r2SCAN+SOC gives cubic Co28Ni [I-43m] a spin magnetisation of 1.91 T. DFT (r2SCAN) predicts that FeCo6 [C2/m] has an on-site magnetic moment m_Fe of 2.96 μ_B. r2SCAN+U gives trigonal Cs3Mg2PuBr9 [P-3m1] a computed E_gap of 0.30 eV. r2SCAN+rVV10 shifted to the HSE06 gap predicts that tetragonal CsAuI2Br [I4/mmm] has a RI at 589 nm (polarization ⊥ c) of 0.91 and a refractive index along the c axis at 589 nm of 2.42. r2SCAN shifted to the HSE06 gap predicts that monoclinic CsB3O3F2(OH)2 [P21/c] has a n (λ = 589 nm, E at 10° to c) of 1.45, a refractive index n along [010] at λ = 589 nm of 1.48 and a n(589 nm) nearly ⊥ bc of 1.49. DFT (r2SCAN) predicts that tetragonal CeCoSi [P4/nmm] has an average Bader charge of Ce of 1.19 e, an average Bader charge of Co of -0.56 e and an average Bader charge of Si of -0.63 e. DFT (r2SCAN) predicts that rhombohedral SrMgPd4Sb2 [R-3m] has an abs(C_Q) for Mg of 0.360 MHz, a maximum magnesium nuclear quadrupole resonance (NQR) frequency of 0.108 MHz, an electric field gradient (EFG) V_zz at antimony nuclei of -3.76 ×10²¹ V/m², a η_Q(Sb) of 0.00, an abs(C_Q) for Sb of 49.3 MHz and a maximum antimony nuclear quadrupole resonance (NQR) frequency of 14.8 MHz. DFT (r2SCAN) predicts that trigonal MgO (magnesium oxide) [P3m1] has a ΔE_f of -2.84 eV/atom. When MgO (periclase, Fm-3m) is measured, the formation enthalpy is -143.84 kcal/mol. DFT (r2SCAN) gives tetragonal Y2Ni5C3 [P4/mbm] an average Bader charge of Y of 1.80 e, an average Bader charge of Ni of -0.14 e and an average Bader charge of C of -0.97 e. DFT (r2SCAN) predicts that hexagonal Cu2ZrIn [P63/mmc] has a σ_abs/V for a small spherical nanoparticle in water at λ = 400–700 nm of 12 μm²/μm³ and a σ_abs/V for a small spherical nanoparticle in water at λ = 700–1350 nm of 4.6 μm²/μm³. r2SCAN+U shifted to the HSE06 gap gives rhombohedral Gd2MgCoO6 [R-3] a direct absorption onset at α = 1 μm⁻¹ of 2.83 eV, a computed energy difference ΔE (absorption onset minus band gap) of 0.08 eV, a direct absorption onset at α = 10 μm⁻¹ of 3.13 eV, an optical absorption coefficient for vertical transitions at a wavelength of 589 nm of 0.00 per μm and an ideal solar cell efficiency η (thickness L = 0.5 μm, direct absorption) of 6.7 %. DFT (r2SCAN) gives monoclinic NbCoB [P21/m] a V/N of 10.9 Å³/atom. DFT (r2SCAN) predicts that Sc7Zr2 [P-31m] has a mass density of 3.75 g cm⁻³. DFT (r2SCAN) gives TaVFe [Imma] a ΔE_f of -0.12 eV/atom. DFT (r2SCAN) predicts that LaCu11Al [C2/m] has a CIE 1976 lightness of 83, a CIE 1976 a* coordinate of 5, a CIELAB b* (+ yellow, − blue) of 6 and a CIELAB chroma of 8. DFT (r2SCAN) gives Ca2CrPt7P3 [I-4m2] an abs(m_spin) on Cr (SOC) of 3.49 μ_B.